ordered Sr0.25Ca0.75Au (P3m1) by HSE06 (remark: without LO-TO splitting) -> highest phonon wavenumber at q = 0 (without LO–TO splitting) 212 cm-1
Y3GaO (Pm-3m) by MACE-MPA-0 (machine-learned potential) -> lowest ω_opt(Γ) (< 0 if imaginary) 120.3 cm-1
Sr2Pd3CuBi4 (P-4m2) by HSE06 -> DOS within ~0.2 eV of EF 0.389 states/eV per atom
CrInAl2 (I4/mmm) by PBEsol -> ρ 5.728 g/cm³, mean nearest-neighbour (NN) spacing 2.767 Å, lattice parameter a 3.913 Å, c 8.360 Å, average of the 12 shortest interatomic distances from the In site 2.831 Å
Fr2TeCl6 (Fm-3m), +2.4% biaxial strain in the (110) plane by PBEsol -> absorption edge at α = 10 μm⁻¹ 2.949 eV, power reflection coefficient at 589 nm 14.92 %, n(589 nm) 2.259, Im(ñ) at 589 nm 0.000, n(193 nm) 1.435, Im(ñ) at 193 nm 0.141
V2MnPd9 (P4/mmm) by r²SCAN -> V/N 14.6 Å3/atom
Pt5ZnAl2 (Cmmm), on the lattice of Ni5ZnAl2 by HSE06 -> DOS within ~0.2 eV of EF 0.089 states/eV per atom
Pb3MgO (Pm-3m) by HSEsol+SOC (remark: without LO-TO splitting) -> highest phonon wavenumber at q = 0 (without LO–TO splitting) 106 cm-1
CaZrTi2O7 (C2) by MACE-MPA-0+D3(BJ) (machine-learned potential) -> lowest ω_opt(Γ) (< 0 if imaginary) 92.55 cm-1
Mg2GeO4 (I4/mmm) by PBEsol -> electron effective mass 0.29 m0
InSnSb (P63mc) by r²SCAN -> DOS within ~0.2 eV of EF 0.381 states/eV per atom
V2MoFe (Fm-3m) by HSE06 -> lowest ω_opt(Γ) (< 0 if imaginary) 236.6 cm-1